Computed values

Calculations on the (310) face of CsAu4Sb12 in Im-3 with r2SCAN yield a work function of 4.1 eV.
Calculations on Sr2MgCrO6 in Fm-3m with r²SCAN+U yield a net moment of 0.0 μB per atom.
Calculations on LaMgAgAs2 in P3m1 with r²SCAN+rVV10 yield a net moment of 0.0 μB per atom.
With r2SCAN, we obtain for ScS2 in P-1 a net moment of 0.0 μB per atom.
Calculations on F on O's site in LuAl(BO3)2 in R-3 with r²SCAN, against HSE06's band edges yield a defect's donor level, below the conduction-band bottom of 1.85 eV, a defect's acceptor level, above the valence-band top of 5.92 eV and a depth of F's deepest level of 1.85 eV.
Calculations on the (231) face of HoErWB6 in Pbam with r²SCAN+rVV10 yield a surface energy of 2.6 J/m².
Calculations on the (111) face of Ta8CuAu3 in P4/mmm with r2SCAN yield a surface energy of 2.2 J/m².
With r2SCAN, we obtain for Mn2Os3Si in I4/mmm a volume of 13 Å³ per atom.
With r2SCAN, we obtain for the (0001) face of Pt4AgAu in P3m1 (alternate slab termination) a surface energy of 1.1 J/m².
Calculations on β-HgB4O7 with r2SCAN yield a net moment of 0.0 μB per atom.
With r2SCAN, we obtain for NaTlCu12Al16Th2O48 in Cmmm a density of 6.05 g/cm³, an energy above competing phases of 22 meV/atom and a cohesive energy of 5.44 eV/atom.
Calculations on CaLa2Y2W2O12 in C2/m with r2SCAN yield a bulk modulus of 135 GPa.
With r2SCAN, we obtain for a neutral lead vacancy defect (VPb) in Ba2Au7Pb12 in P-3 (Pb-rich growth conditions) a defect formation energy of 0.6 eV.
Calculations on delafossite LaCuO2 in R-3m with r²SCAN, over all directions yield a mean electron mass of 0.80 electron masses.
With LDA, we obtain for ErNiAl4Ge2 in R-3m a density of 5.69 g/cm³, an energy above competing phases of -35 meV/atom and a states at Fermi level of 0.19 per eV per atom.
With r²SCAN+rVV10, we obtain for ZnIn2As2Te in P3m1 a bulk modulus of 57 GPa.